ordered Ba0.5Sr0.5Ge2P2 (P2/m) by SCAN+rVV10 → SrGe2P2–BaGe2P2 mixing energy (R-3m endmembers as reference) 2.988 meV atom⁻¹